Relaxed structures from a DFT study of P substituting for Si at the coincidence interface of C54 TiSi2(001) with two sheets of graphene

They can include metastable forms and reference structures, such as a clean host or a free molecule. Learned potentials proposed many of the starting structures, and made any amorphous part.

A periodic cell (PSi63Ti32), relaxed in r2SCAN+rVV10:
96
Lattice="9.5415 0 0 4.7707 8.214 8.507 4.7707 -8.214 8.507" pbc="T T T"
Ti 7.156 -0.001 0.002
Si 3.583 -0.724 2.122
Si 8.349 -0.723 2.129
Si 1.194 0.718 2.128
Si 5.962 0.721 2.125
Ti 3.579 2.047 2.12
Ti 8.349 2.048 2.128
Ti 7.152 -4.099 4.249
Si 9.518 -2.778 4.231
Si 2.391 -1.298 4.241
Si 7.154 1.333 4.25
Si 4.769 2.776 4.248
Ti 11.905 -4.091 4.304
Si 4.764 -2.771 4.258
Si 7.151 -1.329 4.261
Ti 4.771 0.005 4.253
Ti 9.541 0 4.255
Si 2.386 1.337 4.252
Si 9.539 2.774 4.254
Ti 10.732 -6.114 6.378
Si 3.629 -4.867 6.382
Si 8.296 -4.867 6.374
Si 5.961 -3.384 6.379
P 10.733 -3.354 6.38
Ti 8.376 -2.076 6.379
Ti 13.088 -2.076 6.376
Si 5.962 -0.717 6.378
Si 10.733 -0.701 6.378
Si 3.579 0.721 6.381
Si 8.343 0.722 6.378
Ti 5.961 2.05 6.377
Ti 10.732 2.057 6.377
Si 3.578 3.386 6.377
Si 8.347 3.386 6.379
Si 5.962 4.828 6.379
Si 10.732 4.828 6.379
Ti 3.576 6.158 6.377
Ti 8.347 6.158 6.377
Ti 7.157 -8.211 8.507
Si 4.771 -6.885 8.509
Si 9.546 -6.877 8.498
Si 7.146 -5.443 8.512
Si 11.942 -5.449 8.516
Ti 4.771 -4.098 8.51
Ti 9.56 -4.091 8.455
Si 7.16 -2.771 8.498
Si 11.947 -2.778 8.524
Si 4.771 -1.329 8.497
Si 9.53 -1.297 8.517
Ti 7.152 0.005 8.506
Ti 11.924 -0.001 8.504
Si 4.77 1.332 8.506
Si 9.537 1.337 8.504
Si 7.152 2.775 8.509
Si 11.924 2.774 8.504
Ti 4.771 4.109 8.508
Ti 9.538 4.112 8.511
Si 7.155 5.441 8.508
Si 11.924 5.442 8.504
Si 9.541 6.883 8.507
Si 14.311 6.877 8.508
Si 5.963 -4.827 10.633
Si 10.73 -4.83 10.621
Si 8.354 -3.391 10.618
Si 13.125 -3.393 10.643
Ti 5.963 -2.059 10.626
Ti 10.731 -2.058 10.626
Si 8.342 -0.724 10.635
Si 13.118 -0.723 10.627
Si 10.73 0.718 10.63
Si 15.502 0.721 10.633
Ti 8.344 2.047 10.635
Ti 13.115 2.048 10.628
Si 10.733 3.387 10.63
Si 15.507 3.384 10.642
Si 8.339 4.823 10.648
Si 13.11 4.821 10.622
Ti 10.731 6.155 10.636
Ti 15.504 6.156 10.635
Si 14.292 2.765 12.749
Ti 7.157 -4.102 12.756
Ti 11.923 -4.104 12.759
Si 9.54 -2.773 12.754
Si 14.313 -2.772 12.759
Si 11.923 -1.336 12.757
Si 16.692 -1.33 12.758
Ti 9.537 0.002 12.759
Ti 14.309 -0.001 12.757
Si 11.923 1.329 12.754
Si 16.69 1.336 12.765
Si 9.547 2.771 12.752
Si 10.733 -0.724 14.885
Si 15.504 -0.711 14.885
Si 13.12 0.715 14.883
Si 17.886 0.715 14.889
Ti 10.732 2.043 14.884

A periodic cell (C48PSi41Ti21), relaxed in r2SCAN+rVV10 with the first 33 atoms held:
111
Lattice="7.103 4.1253 0 -7.1453 4.1253 0 0.7723 -0.3913 22.6461" pbc="T T T"
C 6.3 3.184 16.144
C 0.373 1.12 16.191
C 2.747 1.121 16.25
C -0.817 1.809 16.179
C 1.558 1.809 16.234
C 3.932 1.809 16.219
C -0.826 3.184 16.191
C 1.55 3.184 16.238
C 3.924 3.184 16.204
C -2.015 3.872 16.206
C 0.36 3.873 16.208
C 2.735 3.872 16.236
C 5.109 3.873 16.162
C 7.485 3.872 16.178
C -2.023 5.246 16.186
C 0.351 5.247 16.192
C 5.1 5.247 16.18
C -0.837 5.934 16.155
C 1.536 5.935 16.239
C 3.912 5.934 16.238
C 1.527 7.309 16.238
C -3.199 3.184 16.254
C -4.39 3.873 16.267
C 2.726 5.246 16.253
Ti 2.7 6.632 19.547
Si 2.602 1.173 19.602
Ti 0.351 2.51 19.553
Ti 5.094 2.506 19.554
Si -1.908 3.836 19.601
Si 2.838 3.839 19.601
Si 7.571 3.85 19.591
Si 0.211 5.307 19.597
Si 4.976 5.291 19.595
Ti 0.769 0.831 1.182
Si -1.575 2.211 1.183
Si 3.175 2.213 1.183
Si -4.033 3.575 1.177
Si 0.716 3.577 1.185
Si 5.471 3.572 1.188
Ti -1.627 4.956 1.182
Ti 3.122 4.958 1.184
Si 0.776 6.343 1.185
Si -0.451 1.502 3.303
Ti -2.804 2.89 3.291
Ti 1.946 2.901 3.302
Si -5.151 4.286 3.3
Si -0.406 4.289 3.309
Si 4.346 4.287 3.299
Si -2.855 5.614 3.301
Si 1.895 5.628 3.304
Ti -0.451 7.014 3.316
Si 1.916 1.508 5.411
Ti -0.447 2.89 5.42
Ti 4.327 2.893 5.404
Si -2.756 4.279 5.415
Si 1.947 4.311 5.446
Si 6.679 4.288 5.439
Si 4.263 5.614 5.437
Ti 1.921 7.023 5.428
Si -0.455 5.619 5.473
Si -3.891 2.347 7.506
Si 0.755 2.259 7.53
Si 3.074 3.437 7.486
Si -6.334 3.704 7.502
Si -1.702 6.249 7.516
Si -1.639 3.49 7.596
Ti 5.473 4.906 7.612
Ti -3.994 4.972 7.56
Ti 0.765 4.998 7.676
Si 3.13 4.967 9.305
Si -0.367 6.96 9.349
Si 0.673 3.443 9.635
Ti 0.823 0.941 9.681
Si 3.193 2.322 9.745
Ti -1.743 4.87 9.706
Si -1.476 2.239 9.793
P -4.088 4.16 9.916
Ti 5.035 4.001 10.761
C -2.022 6.59 12.709
C -0.829 7.279 12.743
C 3.929 3.156 12.833
C -0.823 4.525 12.792
C 6.306 4.531 12.792
C -2.018 5.206 12.773
C 0.367 5.219 12.836
C 0.365 6.59 12.84
C 0.394 1.096 12.904
C 0.377 2.467 12.947
C -0.815 3.156 12.91
C 3.922 4.532 12.908
C 5.11 5.223 12.873
C -2.001 2.475 12.961
C 2.745 2.464 12.97
C 1.561 3.155 12.981
C -5.571 4.531 13.013
C -3.193 4.53 12.986
C 1.55 4.533 12.951
C -4.385 5.221 13.038
C 2.73 5.224 13.004
C 1.537 7.277 13.003
C -3.186 3.159 13.056
C 2.727 6.593 13.069
Si 1.553 1.839 21.71
Si -0.859 3.169 21.709
Si 3.887 3.171 21.71
Ti -3.228 4.566 21.66
Ti 1.522 4.568 21.662
Ti 6.272 4.564 21.67
Si -0.843 5.963 21.71
Si 3.906 5.958 21.702
Si 1.489 7.299 21.701

A periodic cell (C48PSi41Ti21), relaxed in r2SCAN+rVV10 with the first 33 atoms held:
111
Lattice="7.103 4.1253 0 -7.1453 4.1253 0 0.7723 -0.3913 22.6461" pbc="T T T"
C 6.3 3.184 16.144
C 0.373 1.12 16.191
C 2.747 1.121 16.25
C -0.817 1.809 16.179
C 1.558 1.809 16.234
C 3.932 1.809 16.219
C -0.826 3.184 16.191
C 1.55 3.184 16.238
C 3.924 3.184 16.204
C -2.015 3.872 16.206
C 0.36 3.873 16.208
C 2.735 3.872 16.236
C 5.109 3.873 16.162
C 7.485 3.872 16.178
C -2.023 5.246 16.186
C 0.351 5.247 16.192
C 5.1 5.247 16.18
C -0.837 5.934 16.155
C 1.536 5.935 16.239
C 3.912 5.934 16.238
C 1.527 7.309 16.238
C -3.199 3.184 16.254
C -4.39 3.873 16.267
C 2.726 5.246 16.253
Ti 2.7 6.632 19.547
Si 2.602 1.173 19.602
Ti 0.351 2.51 19.553
Ti 5.094 2.506 19.554
Si -1.908 3.836 19.601
Si 2.838 3.839 19.601
Si 7.571 3.85 19.591
Si 0.211 5.307 19.597
Si 4.976 5.291 19.595
Ti 0.771 0.83 1.185
Si -1.571 2.209 1.188
Si 3.175 2.211 1.184
Si -4.032 3.572 1.179
Si 0.714 3.577 1.187
Si 5.472 3.571 1.194
Ti -1.626 4.954 1.187
Ti 3.124 4.956 1.189
Si 0.778 6.342 1.189
Si -0.447 1.498 3.309
Ti -2.805 2.885 3.295
Ti 1.946 2.904 3.299
Si -5.151 4.284 3.301
Si -0.405 4.289 3.319
Si 4.348 4.287 3.311
Si -2.85 5.622 3.305
Si 1.893 5.623 3.313
Ti -0.448 7.009 3.324
Si 1.911 1.509 5.39
Ti -0.436 2.882 5.429
Ti 4.328 2.893 5.423
Si -2.758 4.277 5.401
Si 4.262 5.612 5.442
Ti 1.924 7.02 5.433
Si 1.958 4.31 5.464
Si 6.691 4.279 5.45
Si -0.445 5.615 5.489
Si 0.774 2.247 7.542
Si 3.068 3.421 7.524
Si -1.682 3.474 7.547
Si -6.308 3.694 7.528
Ti -4.005 4.965 7.519
Si -1.696 6.253 7.539
Si -3.931 2.364 7.555
Ti 5.466 4.891 7.604
Ti 0.75 4.935 7.717
Si 3.122 4.956 9.348
Si -0.312 6.943 9.381
P 0.494 3.392 9.641
Ti 0.797 0.976 9.735
Si -1.639 2.2 9.73
Ti -1.635 4.818 9.68
Si 3.29 2.079 9.752
Si -4.107 3.777 9.781
Ti 5.021 3.929 10.752
C 6.286 4.502 12.746
C -2.04 6.562 12.745
C -0.848 7.249 12.749
C 0.377 1.068 12.818
C -0.84 4.498 12.8
C -2.035 5.18 12.796
C 5.09 5.194 12.845
C -2.02 2.446 12.918
C 0.36 2.44 12.885
C -0.834 3.127 12.868
C 3.911 3.128 12.855
C -5.588 4.502 12.947
C 3.904 4.504 12.914
C 0.349 5.191 12.861
C 0.345 6.56 12.853
C 2.726 2.436 12.966
C -3.205 3.129 13.025
C 1.542 3.127 12.964
C -3.213 4.501 12.969
C 1.532 4.504 12.97
C -4.404 5.193 13.003
C 2.712 5.194 13.019
C 1.52 7.249 12.983
C 2.708 6.564 13.06
Si 1.553 1.838 21.711
Si -0.861 3.167 21.711
Si 3.887 3.171 21.712
Ti -3.228 4.565 21.661
Ti 1.521 4.567 21.663
Ti 6.271 4.564 21.673
Si -0.843 5.962 21.712
Si 3.907 5.957 21.704
Si 1.489 7.297 21.704

A periodic cell (C48PSi41Ti21), relaxed in r2SCAN+rVV10 with the first 33 atoms held:
111
Lattice="7.103 4.1253 0 -7.1453 4.1253 0 0.7723 -0.3913 22.6461" pbc="T T T"
C 6.3 3.184 16.144
C 0.373 1.12 16.191
C 2.747 1.121 16.25
C -0.817 1.809 16.179
C 1.558 1.809 16.234
C 3.932 1.809 16.219
C -0.826 3.184 16.191
C 1.55 3.184 16.238
C 3.924 3.184 16.204
C -2.015 3.872 16.206
C 0.36 3.873 16.208
C 2.735 3.872 16.236
C 5.109 3.873 16.162
C 7.485 3.872 16.178
C -2.023 5.246 16.186
C 0.351 5.247 16.192
C 5.1 5.247 16.18
C -0.837 5.934 16.155
C 1.536 5.935 16.239
C 3.912 5.934 16.238
C 1.527 7.309 16.238
C -3.199 3.184 16.254
C -4.39 3.873 16.267
C 2.726 5.246 16.253
Ti 2.7 6.632 19.547
Si 2.602 1.173 19.602
Ti 0.351 2.51 19.553
Ti 5.094 2.506 19.554
Si -1.908 3.836 19.601
Si 2.838 3.839 19.601
Si 7.571 3.85 19.591
Si 0.211 5.307 19.597
Si 4.976 5.291 19.595
Ti 0.773 0.831 1.184
Si -1.571 2.212 1.187
Si 3.177 2.215 1.187
Si -4.03 3.574 1.183
Si 0.72 3.577 1.187
Si 5.472 3.572 1.192
Ti -1.625 4.956 1.185
Ti 3.125 4.959 1.19
Si 0.78 6.343 1.188
Si -0.446 1.502 3.306
Ti -2.8 2.887 3.299
Ti 1.949 2.905 3.305
Si -5.148 4.286 3.307
Si -0.403 4.286 3.308
Si 4.351 4.292 3.308
Si -2.85 5.617 3.307
Si 1.896 5.629 3.314
Ti -0.448 7.014 3.322
Si 1.911 1.51 5.402
Ti -0.435 2.887 5.426
Ti 4.322 2.898 5.412
Si -2.748 4.274 5.414
Si 6.677 4.287 5.444
Ti 1.928 7.021 5.443
Si 1.961 4.312 5.464
Si -0.43 5.614 5.463
Si 4.263 5.611 5.454
Si 3.074 3.432 7.522
Si -6.296 3.748 7.496
Ti -3.987 4.973 7.529
Si -1.699 6.209 7.465
Si 0.768 2.262 7.551
Si -3.908 2.369 7.566
Si -1.618 3.485 7.592
Ti 5.479 4.905 7.627
Ti 0.759 4.986 7.688
P -0.43 7.016 9.263
Si 3.096 4.956 9.366
Ti 0.793 0.908 9.718
Si 0.655 3.418 9.653
Ti -1.654 4.909 9.673
Si 3.204 2.147 9.758
Si -1.558 2.25 9.782
Si -4.072 3.803 9.788
Ti 5.045 3.957 10.729
C 6.32 4.506 12.734
C -2.008 6.565 12.696
C -0.814 7.253 12.713
C 0.409 1.072 12.838
C 3.944 3.131 12.829
C -0.807 4.501 12.788
C -2.003 5.183 12.758
C 0.382 5.194 12.847
C 5.123 5.197 12.833
C 0.379 6.565 12.828
C 0.392 2.443 12.912
C -1.987 2.45 12.92
C -0.801 3.131 12.883
C 3.937 4.507 12.902
C 2.76 2.44 12.964
C -3.172 3.133 13.024
C 1.575 3.131 12.983
C -5.556 4.506 12.958
C -3.18 4.505 12.953
C 1.565 4.508 12.976
C -4.371 5.196 13.003
C 2.746 5.198 13.019
C 1.552 7.252 12.979
C 2.741 6.568 13.061
Si 1.554 1.839 21.711
Si -0.859 3.169 21.711
Si 3.887 3.172 21.712
Ti -3.227 4.567 21.664
Ti 1.522 4.569 21.663
Ti 6.273 4.565 21.673
Si -0.842 5.964 21.711
Si 3.908 5.959 21.704
Si 1.489 7.299 21.703

A periodic cell (C48PSi41Ti21), relaxed in r2SCAN+rVV10 with the first 33 atoms held:
111
Lattice="7.103 4.1253 0 -7.1453 4.1253 0 0.7723 -0.3913 22.6461" pbc="T T T"
C 6.3 3.184 16.144
C 0.373 1.12 16.191
C 2.747 1.121 16.25
C -0.817 1.809 16.179
C 1.558 1.809 16.234
C 3.932 1.809 16.219
C -0.826 3.184 16.191
C 1.55 3.184 16.238
C 3.924 3.184 16.204
C -2.015 3.872 16.206
C 0.36 3.873 16.208
C 2.735 3.872 16.236
C 5.109 3.873 16.162
C 7.485 3.872 16.178
C -2.023 5.246 16.186
C 0.351 5.247 16.192
C 5.1 5.247 16.18
C -0.837 5.934 16.155
C 1.536 5.935 16.239
C 3.912 5.934 16.238
C 1.527 7.309 16.238
C -3.199 3.184 16.254
C -4.39 3.873 16.267
C 2.726 5.246 16.253
Ti 2.7 6.632 19.547
Si 2.602 1.173 19.602
Ti 0.351 2.51 19.553
Ti 5.094 2.506 19.554
Si -1.908 3.836 19.601
Si 2.838 3.839 19.601
Si 7.571 3.85 19.591
Si 0.211 5.307 19.597
Si 4.976 5.291 19.595
Ti 0.773 0.828 1.181
Si -1.571 2.207 1.181
Si 3.177 2.21 1.185
Si -4.032 3.571 1.18
Si 0.721 3.573 1.183
Si 5.473 3.568 1.194
Ti -1.627 4.954 1.183
Ti 3.126 4.953 1.192
Si 0.776 6.339 1.187
Si -0.453 1.491 3.299
Ti -2.802 2.877 3.29
Ti 1.946 2.896 3.3
Si -5.147 4.283 3.301
Si -0.407 4.275 3.292
Si 4.351 4.276 3.319
Si -2.854 5.618 3.309
Si 1.895 5.627 3.308
Ti -0.449 7.009 3.325
Si 1.918 1.508 5.404
Ti -0.43 2.883 5.41
Si -2.751 4.248 5.386
Si 1.959 4.315 5.443
Si 6.722 4.302 5.442
Ti 1.923 7.016 5.434
Ti 4.339 2.884 5.458
Si -0.446 5.597 5.453
Si 4.272 5.606 5.452
Si 0.757 2.252 7.54
Si 3.007 3.466 7.519
Si -6.238 3.736 7.538
Ti -3.921 5.011 7.515
P -1.637 6.277 7.497
Si -3.92 2.372 7.553
Si -1.624 3.426 7.562
Ti 5.475 4.864 7.617
Ti 0.732 4.998 7.654
Si 3.093 4.969 9.366
Si -0.31 6.968 9.362
Si 0.61 3.461 9.621
Ti -1.712 4.904 9.582
Ti 0.777 0.965 9.746
Si -1.583 2.235 9.768
Si 3.174 2.181 9.762
Si -4.131 3.815 9.753
Ti 5.034 3.958 10.753
C 6.298 4.518 12.748
C -2.028 6.577 12.745
C 0.389 1.084 12.824
C -0.829 4.514 12.828
C -2.022 5.196 12.804
C 5.103 5.209 12.844
C -0.835 7.264 12.75
C -2.007 2.462 12.922
C 0.372 2.455 12.902
C -0.822 3.143 12.892
C 3.923 3.143 12.853
C -5.576 4.518 12.945
C 3.916 4.519 12.913
C 0.36 5.206 12.879
C 0.357 6.576 12.856
C 2.739 2.452 12.97
C -3.193 3.145 13.021
C 1.555 3.142 12.981
C -3.201 4.516 12.965
C 1.545 4.519 12.984
C -4.392 5.208 13.001
C 2.725 5.21 13.02
C 1.532 7.264 12.98
C 2.72 6.58 13.056
Si 1.552 1.835 21.708
Si -0.861 3.166 21.709
Si 3.885 3.169 21.712
Ti -3.229 4.563 21.662
Ti 1.52 4.566 21.663
Ti 6.271 4.56 21.672
Si -0.844 5.961 21.71
Si 3.907 5.954 21.704
Si 1.488 7.295 21.702

A periodic cell (C48PSi41Ti21), relaxed in r2SCAN+rVV10 with the first 33 atoms held:
111
Lattice="7.103 4.1253 0 -7.1453 4.1253 0 0.7723 -0.3913 22.6461" pbc="T T T"
C 6.3 3.184 16.144
C 0.373 1.12 16.191
C 2.747 1.121 16.25
C -0.817 1.809 16.179
C 1.558 1.809 16.234
C 3.932 1.809 16.219
C -0.826 3.184 16.191
C 1.55 3.184 16.238
C 3.924 3.184 16.204
C -2.015 3.872 16.206
C 0.36 3.873 16.208
C 2.735 3.872 16.236
C 5.109 3.873 16.162
C 7.485 3.872 16.178
C -2.023 5.246 16.186
C 0.351 5.247 16.192
C 5.1 5.247 16.18
C -0.837 5.934 16.155
C 1.536 5.935 16.239
C 3.912 5.934 16.238
C 1.527 7.309 16.238
C -3.199 3.184 16.254
C -4.39 3.873 16.267
C 2.726 5.246 16.253
Ti 2.7 6.632 19.547
Si 2.602 1.173 19.602
Ti 0.351 2.51 19.553
Ti 5.094 2.506 19.554
Si -1.908 3.836 19.601
Si 2.838 3.839 19.601
Si 7.571 3.85 19.591
Si 0.211 5.307 19.597
Si 4.976 5.291 19.595
Ti 0.771 0.83 1.182
Si -1.57 2.21 1.187
Si 3.177 2.212 1.184
Si -4.028 3.572 1.176
Si 0.719 3.577 1.184
Si 5.47 3.572 1.195
Ti -1.625 4.957 1.189
Ti 3.126 4.956 1.188
Si 0.775 6.343 1.184
Si -0.449 1.496 3.306
Ti -2.802 2.89 3.296
Ti 1.948 2.9 3.297
Si -5.143 4.28 3.295
Si -0.404 4.285 3.311
Si 4.351 4.288 3.316
Si -2.853 5.623 3.313
Si 1.896 5.639 3.295
Ti -0.448 7.014 3.321
Si 1.874 1.48 5.38
Ti -0.434 2.885 5.425
Si -2.752 4.277 5.414
Si 1.955 4.32 5.423
Si 4.265 5.636 5.44
Ti 1.922 7.018 5.437
Ti 4.309 2.899 5.454
Si 6.682 4.279 5.454
Si -0.442 5.61 5.467
P 3.029 3.411 7.459
Si -6.308 3.703 7.53
Ti -3.991 5.011 7.518
Si -1.631 6.216 7.521
Si 0.739 2.234 7.552
Si -3.925 2.396 7.575
Si -1.629 3.479 7.586
Ti 5.435 4.879 7.608
Ti 0.786 4.954 7.66
Si 3.105 4.867 9.28
Si -0.31 6.937 9.382
Si 0.612 3.436 9.645
Ti 0.798 0.94 9.737
Ti -1.699 4.869 9.7
Si 3.201 2.115 9.795
Si -1.58 2.215 9.763
Si -4.106 3.812 9.778
Ti 5.021 3.938 10.747
C -2.046 6.58 12.734
C 0.37 1.086 12.843
C 3.905 3.146 12.845
C -0.847 4.516 12.801
C 6.281 4.52 12.754
C -2.041 5.198 12.787
C 5.085 5.212 12.836
C -0.853 7.267 12.754
C -2.026 2.464 12.919
C 0.353 2.457 12.904
C -0.84 3.144 12.88
C 3.898 4.522 12.901
C 0.343 5.209 12.863
C 0.339 6.579 12.861
C 2.721 2.454 12.968
C -3.211 3.147 13.024
C 1.537 3.145 12.973
C -5.594 4.52 12.968
C -3.219 4.519 12.967
C 1.526 4.522 12.969
C -4.41 5.21 13.012
C 2.707 5.213 13.008
C 1.514 7.267 12.994
C 2.703 6.582 13.058
Si 1.553 1.839 21.71
Si -0.861 3.168 21.711
Si 3.887 3.171 21.711
Ti -3.227 4.566 21.661
Ti 1.522 4.568 21.662
Ti 6.272 4.564 21.674
Si -0.842 5.963 21.712
Si 3.908 5.956 21.703
Si 1.489 7.299 21.702

A periodic cell (C48PSi41Ti21), relaxed in r2SCAN+rVV10 with the first 33 atoms held:
111
Lattice="7.103 4.1253 0 -7.1453 4.1253 0 0.7723 -0.3913 22.6461" pbc="T T T"
C 6.3 3.184 16.144
C 0.373 1.12 16.191
C 2.747 1.121 16.25
C -0.817 1.809 16.179
C 1.558 1.809 16.234
C 3.932 1.809 16.219
C -0.826 3.184 16.191
C 1.55 3.184 16.238
C 3.924 3.184 16.204
C -2.015 3.872 16.206
C 0.36 3.873 16.208
C 2.735 3.872 16.236
C 5.109 3.873 16.162
C 7.485 3.872 16.178
C -2.023 5.246 16.186
C 0.351 5.247 16.192
C 5.1 5.247 16.18
C -0.837 5.934 16.155
C 1.536 5.935 16.239
C 3.912 5.934 16.238
C 1.527 7.309 16.238
C -3.199 3.184 16.254
C -4.39 3.873 16.267
C 2.726 5.246 16.253
Ti 2.7 6.632 19.547
Si 2.602 1.173 19.602
Ti 0.351 2.51 19.553
Ti 5.094 2.506 19.554
Si -1.908 3.836 19.601
Si 2.838 3.839 19.601
Si 7.571 3.85 19.591
Si 0.211 5.307 19.597
Si 4.976 5.291 19.595
Ti 0.77 0.834 1.187
Si -1.57 2.211 1.187
Si 3.172 2.215 1.181
Si -4.029 3.576 1.179
Si 0.716 3.578 1.19
Si 5.475 3.574 1.187
Ti -1.622 4.955 1.185
Ti 3.124 4.959 1.186
Si 0.781 6.343 1.187
Si -0.45 1.508 3.319
Ti -2.802 2.888 3.292
Ti 1.95 2.906 3.303
Si -5.149 4.285 3.3
Si -0.4 4.289 3.324
Si 4.354 4.288 3.298
Si -2.846 5.631 3.288
Si 1.895 5.626 3.309
Ti -0.447 7.018 3.315
Si 1.916 1.505 5.397
Ti 4.322 2.893 5.404
Si -2.76 4.294 5.379
Si 6.69 4.283 5.449
Si 4.24 5.588 5.426
Ti 1.93 7.023 5.431
Ti -0.455 2.89 5.472
Si 1.955 4.307 5.462
Si -0.455 5.64 5.466
Si -3.917 2.355 7.542
Si 3.09 3.431 7.527
Si -6.294 3.693 7.529
Ti -3.955 4.955 7.514
Si -1.682 6.347 7.525
Si 0.831 2.214 7.553
P -1.661 3.467 7.556
Ti 5.482 4.954 7.597
Ti 0.721 4.944 7.663
Si 3.111 4.974 9.364
Si -0.269 6.901 9.393
Si 0.682 3.4 9.64
Ti -1.659 4.811 9.575
Ti 0.817 0.914 9.749
Si 3.245 2.109 9.743
Si -1.533 2.207 9.799
Si -4.105 3.746 9.763
Ti 5.046 3.92 10.732
C 6.295 4.494 12.745
C -2.031 6.552 12.749
C 0.384 1.06 12.83
C 3.919 3.119 12.842
C -0.832 4.49 12.849
C -2.025 5.172 12.823
C 5.099 5.186 12.832
C -0.84 7.24 12.754
C -2.011 2.438 12.926
C 0.368 2.431 12.912
C -0.825 3.119 12.908
C -5.58 4.494 12.949
C 3.912 4.496 12.894
C 0.356 5.183 12.892
C 0.353 6.552 12.866
C 2.736 2.428 12.966
C -3.197 3.121 13.025
C 1.551 3.118 12.983
C -3.205 4.493 12.977
C 1.542 4.495 12.985
C -4.396 5.184 13.003
C 2.722 5.186 13.009
C 1.528 7.241 12.984
C 2.717 6.556 13.052
Si 1.555 1.84 21.712
Si -0.86 3.169 21.71
Si 3.888 3.173 21.71
Ti -3.227 4.567 21.662
Ti 1.522 4.569 21.663
Ti 6.273 4.566 21.672
Si -0.843 5.963 21.711
Si 3.908 5.959 21.703
Si 1.49 7.3 21.704

A periodic cell (C48PSi41Ti21), relaxed in r2SCAN+rVV10 with the first 33 atoms held:
111
Lattice="7.103 4.1253 0 -7.1453 4.1253 0 0.7723 -0.3913 22.6461" pbc="T T T"
C 6.3 3.184 16.144
C 0.373 1.12 16.191
C 2.747 1.121 16.25
C -0.817 1.809 16.179
C 1.558 1.809 16.234
C 3.932 1.809 16.219
C -0.826 3.184 16.191
C 1.55 3.184 16.238
C 3.924 3.184 16.204
C -2.015 3.872 16.206
C 0.36 3.873 16.208
C 2.735 3.872 16.236
C 5.109 3.873 16.162
C 7.485 3.872 16.178
C -2.023 5.246 16.186
C 0.351 5.247 16.192
C 5.1 5.247 16.18
C -0.837 5.934 16.155
C 1.536 5.935 16.239
C 3.912 5.934 16.238
C 1.527 7.309 16.238
C -3.199 3.184 16.254
C -4.39 3.873 16.267
C 2.726 5.246 16.253
Ti 2.7 6.632 19.547
Si 2.602 1.173 19.602
Ti 0.351 2.51 19.553
Ti 5.094 2.506 19.554
Si -1.908 3.836 19.601
Si 2.838 3.839 19.601
Si 7.571 3.85 19.591
Si 0.211 5.307 19.597
Si 4.976 5.291 19.595
Ti 0.773 0.835 1.183
Si -1.566 2.212 1.19
Si 3.181 2.212 1.183
Si -4.022 3.573 1.177
Si 0.72 3.579 1.188
Si 5.475 3.573 1.194
Ti -1.619 4.955 1.19
Ti 3.129 4.959 1.187
Si 0.78 6.345 1.183
Si -0.444 1.507 3.319
Ti -2.799 2.887 3.3
Ti 1.955 2.908 3.298
Si -5.147 4.279 3.285
Si -0.396 4.285 3.328
Si 4.356 4.293 3.309
Si -2.843 5.622 3.306
Si 1.895 5.63 3.299
Ti -0.443 7.014 3.319
Si 1.933 1.492 5.362
Ti 4.331 2.894 5.417
Si -2.744 4.282 5.412
Si 2.002 4.338 5.435
Si 6.699 4.273 5.443
Ti 1.942 7.024 5.418
Ti -0.41 2.883 5.479
Si -0.45 5.624 5.479
Si 4.284 5.616 5.456
Si 3.095 3.453 7.509
Ti -4.018 4.997 7.516
Si -1.693 6.282 7.549
Si 0.804 7.751 7.505
P 0.8 2.296 7.55
Si -3.915 2.374 7.558
Si -1.682 3.534 7.603
Ti 0.767 4.959 7.647
Ti 5.528 4.954 7.614
Si 3.082 4.949 9.357
Si -0.28 6.918 9.395
Ti 0.774 0.963 9.614
Si 0.607 3.452 9.632
Si 3.197 2.17 9.742
Ti -1.715 4.891 9.728
Si -1.593 2.254 9.791
Si -4.14 3.809 9.762
Ti 5.036 3.945 10.735
C -2.022 5.184 12.729
C -2.027 6.569 12.686
C -0.833 7.256 12.737
C 3.924 3.134 12.816
C -0.826 4.503 12.772
C 6.301 4.508 12.768
C 0.362 5.197 12.848
C 5.104 5.2 12.842
C 0.388 1.074 12.875
C 0.372 2.445 12.924
C 2.74 2.442 12.947
C -2.006 2.453 12.922
C -0.82 3.133 12.881
C -3.2 4.507 12.929
C 3.917 4.509 12.897
C 0.359 6.567 12.852
C -3.191 3.136 13.015
C 1.556 3.133 12.972
C -5.576 4.508 12.984
C 1.545 4.51 12.967
C -4.39 5.198 12.995
C 2.726 5.201 13.012
C 1.532 7.255 13
C 2.722 6.57 13.062
Si 1.555 1.841 21.71
Si -0.859 3.169 21.712
Si 3.888 3.172 21.711
Ti -3.226 4.567 21.662
Ti 1.523 4.569 21.662
Ti 6.273 4.566 21.674
Si -0.841 5.963 21.712
Si 3.908 5.958 21.702
Si 1.491 7.301 21.703
